First-principles data

When a free-standing 1.33 nm thick (111) film of Ir (Fm-3m) (6 atomic layers, 300 K, current along [1-21]) is calculated with PBEsol + non-self-consistent spin-orbit coupling on rescaled r2SCAN geometries (remark: not checked against measurements), the ballistic conductance per unit width is 27.6 G₀/nm, the ballistic conductance per unit area is 1.61 ×10¹⁵ S/m², the conductance per unit cross section relative to bulk in the ballistic limit is 0.839 and the conductivity normalised by its bulk value at the same constant τ is 0.635.
We ran PBEsol + non-self-consistent spin-orbit coupling on rescaled r2SCAN geometries on a free-standing 0.95 nm thick (111) film of cubic Ag (Fm-3m) (number of atomic layers: 4, T: 300 K, transport axis: [10-1]) (remark: not checked against measurements) and found that its ballistic conductance per unit width is 11.6 G₀/nm, its ballistic conductance per unit area is 0.959 ×10¹⁵ S/m², its conductance per unit cross section relative to bulk in the ballistic limit is 1.04 and its conductivity normalised by its bulk value at the same constant τ is 0.983.
When a free-standing 0.49 nm thick (11-20) film of hexagonal MoP (P-6m2) (number of atomic layers: 3, T: 300 K, transport axis: [0001]) is calculated with r2SCAN (remark: not checked against measurements), the ballistic electrical conductance per unit width with a rigid -0.2 eV shift of the Fermi level is 1.99 G₀/nm, the ballistic electrical conductance per unit width with a rigid -0.1 eV shift of the Fermi level is 1.47 G₀/nm, the ballistic electrical conductance per unit width with a rigid +0.1 eV shift of the Fermi level is 2.38 G₀/nm and the ballistic electrical conductance per unit width with a rigid +0.2 eV shift of the Fermi level is 2.65 G₀/nm.
When a free-standing 3.1 nm thick (111) film of cubic Au (Fm-3m) (number of atomic layers: 13, T: 300 K, transport axis: [1-21]) is calculated with PBEsol + non-self-consistent spin-orbit coupling on rescaled r2SCAN geometries (remark: not checked against measurements), the ballistic conductance per unit width is 33.7 G₀/nm, the ballistic conductance per unit area is 0.852 ×10¹⁵ S/m², the conductance per unit cross section relative to bulk in the ballistic limit is 0.965 and the conductivity normalised by its bulk value at the same constant τ is 0.944.
We ran RPBE on rescaled r2SCAN geometries on a free-standing 1.16 nm thick (100) film of cubic Ta (Im-3m) (number of atomic layers: 7, T: 300 K, transport axis: [011]) (remark: not checked against measurements) and found that its ballistic electrical conductance per unit width with a rigid -0.2 eV shift of the Fermi level is 17.4 G₀/nm, its ballistic electrical conductance per unit width with a rigid -0.1 eV shift of the Fermi level is 16.4 G₀/nm, its ballistic electrical conductance per unit width with a rigid +0.1 eV shift of the Fermi level is 13.0 G₀/nm and its ballistic electrical conductance per unit width with a rigid +0.2 eV shift of the Fermi level is 11.8 G₀/nm.
We ran RPBE on rescaled r2SCAN geometries on a free-standing 0.76 nm thick (100) film of cubic Rh (Fm-3m) (number of atomic layers: 4, T: 300 K, transport axis: [001]) (remark: not checked against measurements; functionals differ widely on its moments) and found that its ballistic electrical conductance per unit width with a rigid -0.2 eV shift of the Fermi level is 21.6 G₀/nm, its ballistic electrical conductance per unit width with a rigid -0.1 eV shift of the Fermi level is 22.4 G₀/nm, its ballistic electrical conductance per unit width with a rigid +0.1 eV shift of the Fermi level is 19.4 G₀/nm and its ballistic electrical conductance per unit width with a rigid +0.2 eV shift of the Fermi level is 17.1 G₀/nm.
We ran PBEsol on rescaled r2SCAN geometries on a free-standing 1.79 nm thick (100) film of orthorhombic NiSi (Pnma) (atomic layers: 28, termination: Si on Ni (both faces), unrelaxed first interlayer spacing: 0.87 Å, temperature: 300 K, current direction: [001]) (remark: not checked against measurements) and found that its ballistic electrical conductance per unit width with a rigid -0.2 eV shift of the Fermi level is 7.25 G₀/nm, its ballistic electrical conductance per unit width with a rigid -0.1 eV shift of the Fermi level is 8.20 G₀/nm, its ballistic electrical conductance per unit width with a rigid +0.1 eV shift of the Fermi level is 8.49 G₀/nm and its ballistic electrical conductance per unit width with a rigid +0.2 eV shift of the Fermi level is 7.92 G₀/nm.
When a free-standing 0.4 nm thick (0001) film of hexagonal Co (P63/mmc) (number of atomic layers: 2, T: 300 K, transport axis: [1-100]) is calculated with r2SCAN on rescaled PBEsol geometries (remark: not checked against measurements), the ballistic electrical conductance per unit width with a rigid -0.2 eV shift of the Fermi level is 5.66 G₀/nm, the ballistic electrical conductance per unit width with a rigid -0.1 eV shift of the Fermi level is 5.61 G₀/nm, the ballistic electrical conductance per unit width with a rigid +0.1 eV shift of the Fermi level is 5.16 G₀/nm and the ballistic electrical conductance per unit width with a rigid +0.2 eV shift of the Fermi level is 5.27 G₀/nm.
When a free-standing 1.14 nm thick (110) film of tetragonal WSi2 (I4/mmm) (number of atomic layers: 5, T: 300 K, transport axis: [1-10]) is calculated with PBEsol on rescaled r2SCAN geometries (remark: not checked against measurements), the ballistic electrical conductance per unit width with a rigid -0.2 eV shift of the Fermi level is 8.27 G₀/nm, the ballistic electrical conductance per unit width with a rigid -0.1 eV shift of the Fermi level is 7.51 G₀/nm, the ballistic electrical conductance per unit width with a rigid +0.1 eV shift of the Fermi level is 8.16 G₀/nm and the ballistic electrical conductance per unit width with a rigid +0.2 eV shift of the Fermi level is 8.10 G₀/nm.
We ran r2SCAN on a free-standing 1.02 nm thick (100) film of cubic Al3Sc (Pm-3m) (5 atomic planes, Al termination on each side, ordered H adsorption on the top surface at 6 atoms nm⁻², [010] transport at 300 K) (remark: not checked against measurements) and found that its ballistic electrical conductance per unit width with a rigid -0.2 eV shift of the Fermi level is 6.32 G₀/nm, its ballistic electrical conductance per unit width with a rigid -0.1 eV shift of the Fermi level is 7.45 G₀/nm, its ballistic electrical conductance per unit width with a rigid +0.1 eV shift of the Fermi level is 7.58 G₀/nm and its ballistic electrical conductance per unit width with a rigid +0.2 eV shift of the Fermi level is 7.38 G₀/nm.
When a free-standing 0.46 nm thick (111) film of cubic Mo (Im-3m) (number of atomic layers: 5, T: 300 K, transport axis: [1-21]) is calculated with r2SCAN (remark: not checked against measurements; very sensitive to the Fermi level), the ballistic electrical conductance per unit width with a rigid -0.2 eV shift of the Fermi level is 3.79 G₀/nm, the ballistic electrical conductance per unit width with a rigid -0.1 eV shift of the Fermi level is 4.40 G₀/nm, the ballistic electrical conductance per unit width with a rigid +0.1 eV shift of the Fermi level is 0.955 G₀/nm and the ballistic electrical conductance per unit width with a rigid +0.2 eV shift of the Fermi level is 1.21 G₀/nm.
We ran PBEsol on rescaled r2SCAN geometries on a free-standing 0.68 nm thick (110) film of tetragonal MoSi2 (I4/mmm) (slab of 3 atomic layers, ordered Cl adlayer (5.6 atoms/nm²) on the top surface, 300 K, transport along [1-10]) (remark: not checked against measurements) and found that its ballistic electrical conductance per unit width with a rigid -0.2 eV shift of the Fermi level is 2.93 G₀/nm, its ballistic electrical conductance per unit width with a rigid -0.1 eV shift of the Fermi level is 4.46 G₀/nm, its ballistic electrical conductance per unit width with a rigid +0.1 eV shift of the Fermi level is 4.94 G₀/nm and its ballistic electrical conductance per unit width with a rigid +0.2 eV shift of the Fermi level is 4.86 G₀/nm.